{"formula": "eta-Ti₄Cu₂O", "xc": "r²SCAN", "calculated bandgap [eV]": 0.0}